Computed values

[hybrid DFT (HSE06)] Mn2Fe2Co3Ni9 [#25], Pd(Ni) (site 9 of 9), 11.1% Pd: average DOS within approximately ±0.4 eV of the Fermi level = 0.319 states/eV per atom, spin polarization ratio near the Fermi energy = -25.83 %, total magnetic moment per cell = 25.55 μ_B, maximum atom-resolved spin moment = 3.868 μ_B